crystal	space group	case	functional	remark	result
tetragonal As2AuIn	No. 123	-	DFT (PBEsol)	-	cell volume per atom 20.3 Å³/atom
rhombohedral CHfNTi	No. 160	-	DFT (PBE)	-	N(E) within ~0.2 eV of EF 0.295 states/eV per atom; mean Fermi velocity ⟨vF⟩ 6.634 10⁵ m/s
tetragonal BrClTl2	No. 123	-	DFT (PBEsol)	doubtful	conduction-band effective mass 0.22 m_e
tetragonal CoCs2F6Mg	No. 123	-	PBE+U	-	cell volume per atom 15.5 Å³/atom
orthorhombic O5Ta2	No. 65	uniaxial strain ε = +1% along [010]	PET-OMAD-S (machine-learned potential)	-	lowest optical phonon frequency at Γ (imaginary shown as negative) 30.38 1/cm
TiSi2O6	C2/c	-	DFT (PBE)	-	cell volume per atom 12.1 Å³/atom
monoclinic AlGaN2	No. 8	+2.4% (001) biaxial strain, out-of-plane dimension fixed	SevenNet-l3i5 (machine-learned potential)	-	strain energy 16.38 meV per atom; mean in-plane stress σ∥ (positive = tensile) 9.376 GPa
SeTeW	-	two-dimensional (2D) nanosheet, in-plane εxx = εyy = -2.4%	PBEsol+SOC	-	EA 3.59 eV
trigonal Bi3Ga2In	No. 164	-	DFT (PBEsol)	-	calculated band-gap energy 0.00 eV
rhombohedral Co3Li4MnO8	No. 166	-1% (0001) biaxial strain	HSE06 hybrid DFT	-	net magnetic moment μ 0.12 μB/atom
trigonal CdMgSSe	No. 156	-2.4% (10-10) biaxial strain	PET-OMAD-S (machine-learned potential)	-	cell volume per atom 24.8 Å³/atom
GaAlAsSb	Pmm2	-	r2SCAN meta-GGA	-	cell volume per atom 25.9 Å³/atom